Simulation summary

crystal & space group & system & functional & remark & result & experimental value \\
\hline
monoclinic Al3BNP3 & Cm, monoclinic & (010) biaxial strain, ε = +1% & HSE06 & - & photon energy at which the absorption coefficient reaches 10 μm⁻¹ 3.119 eV; reflectivity R(λ = 589 nm) 26.44 %; refractive index at 589 nm 3.116; absorption index k at 589 nm 0.064; refractive index at 193 nm 2.519; absorption index k at 193 nm 2.729 & - \\
monoclinic Na2Li2RhO4 & C2/m, monoclinic & - & r2SCAN & - & average distance from the Rh site to its 6 nearest neighbors 2.037 angstrom & - \\
orthorhombic Ir3NiSi2 & Fmmm, orthorhombic & - & r2SCAN-L & - & electronic density of states near the Fermi level (within about 0.4 eV) 0.615 states/eV per atom & - \\
monoclinic C18H10I2O2S2 & P21/c, monoclinic & - & rVV10 & - & E_form -0.15 eV per atom & - \\
triclinic C12H24N2S2 & P-1, triclinic & - & HSE06+D3(BJ) & - & computed smallest direct gap 3.170 eV & - \\
tetragonal Pt3AgCd2 & P4/mmm, tetragonal & - & PET-OMAD-S (machine-learned potential) & - & E_form -0.19 eV per atom & - \\
tetragonal Co5Pd4 & I4/mmm, tetragonal & - & LDA & - & net magnetic moment μ 1.16 μB per atom & - \\
monoclinic ordered Y3Sc0.5In0.5N4 & P2/m, monoclinic & - & PBEsol & - & average volume per atom 13.7 Å3/atom & - \\
tetragonal Ti4N5 & I4/m, tetragonal & - & LDA & doubtful: it includes the strain energy of another functional's geometry & E_form -1.88 eV per atom & - \\
monoclinic La6AgAuO12 & C2/m, monoclinic & (001) biaxial strain, ε = -4.5% & HSE06 & - & longest center-to-vertex distance in the Ag coordination polyhedron 1.964 angstrom; lattice strain perpendicular to the (001) planes 5.876 % & - \\
triclinic C20H14N4 & P-1, triclinic & pressure: 1.5 GPa & HSE06+D3 & - & computed smallest direct gap 2.760 eV & - \\
monoclinic ZnVPO6 & Cm, monoclinic & - & r2SCAN & doubtful & orientationally averaged effective hole mass (harmonic average) 4.537 m_0 & - \\
cubic NbCoSi & F-43m, cubic & keeping the MoCoSi lattice & r2SCAN & without LO-TO splitting & highest phonon wavenumber at q = 0 (without LO–TO splitting) 361 1/cm & - \\
tetragonal ZrSnSi2O8 & I-4, tetragonal & (001) biaxial strain, ε = +3% & LDA & doubtful & orientationally averaged effective hole mass (harmonic average) 3.197 m_0 & - \\
monoclinic Hf2SnSe6 & C2/m, monoclinic & - & LDA & doubtful: it includes the strain energy of another functional's geometry & E_form -0.97 eV per atom & - \\
Ca8CoNi3 & Pm & - & r2SCAN & - & E_form -0.03 eV per atom & - \\
tetragonal La2RhIn8 & P4/mmm, tetragonal & - & LDA & - & electronic density of states near the Fermi level (within about 0.4 eV) 0.443 states/eV per atom & - \\
tetragonal NbCu & P4/mmm, tetragonal & - & r2SCAN & - & mass density 8.793 g/cm³; nearest-neighbor distance averaged over all atoms 2.748 angstrom; a 2.748 angstrom; cell length c 3.911 angstrom; average distance from the Cu site to its 12 nearest neighbors 2.754 angstrom & - \\
trigonal Rh2In3 & P-3m1, trigonal & - & MACE-MPA-0 (machine-learned potential) & - & average volume per atom 19.9 Å3/atom & - \\
tetragonal FeIr4In3 & P4/mmm, tetragonal & - & WC & - & net magnetic moment μ 0.52 μB per atom & - \\
Ba2SrSn2O7 & I4/mmm & at 10 GPa & r2SCAN & - & computed smallest direct gap 3.953 eV & - \\
triclinic Al5GaP5As & P1, triclinic & - & PET-OMAD-S+D3(BJ) (machine-learned potential) & - & average volume per atom 20.2 Å3/atom & - \\
KTP-type RbTiPO5 & - & pressure: 10 GPa & HSE06 & doubtful & conduction-band effective mass 1.97 m_0 & - \\
tetragonal TaMnPd6 & P4/mmm, tetragonal & - & r2SCAN & - & incompressibility 187 GPa & - \\
monoclinic NaZrPO5 & C2/c, monoclinic & +3.6% (001) biaxial strain, out-of-plane dimension fixed & PBEsol & - & computed smallest direct gap 4.026 eV & - \\
monoclinic ordered In0.625Ga0.375Sb & C2/m, monoclinic & - & HSE06 & - & E_form 0.03 eV per atom & - \\
tetragonal CuPdFeF6 & P42nm, tetragonal & - & r2SCAN & - & net magnetic moment μ 0.38 μB per atom & - \\
cubic Tl2SnBr6 & Fm-3m, cubic & - & r2SCAN & doubtful & orientationally averaged effective hole mass (harmonic average) 1.170 m_0 & - \\
orthorhombic AgGaSe2 & Ama2, orthorhombic & - & r2SCAN & - & a 8.359 angstrom; b-axis length 8.448 angstrom; cell length c 11.40 angstrom; mass density 5.538 g/cm³; nearest-neighbor distance averaged over all atoms 2.447 angstrom & AgGaSe2 (chalcopyrite, I-42d): density = 5.7 g/cm³ (298 K) \\
rhombohedral KReBr6 & R-3, rhombohedral & - & AM05 & - & net magnetic moment μ 0.25 μB per atom & - \\
cubic TiMnFe4 & F-43m, cubic & under +1.12% shear between [001] and [110] & PBEsol & - & net magnetic moment μ 1.60 μB per atom & - \\
YNi4SnAl2 & R-3m & - & r2SCAN & - & average volume per atom 15.6 Å3/atom & - \\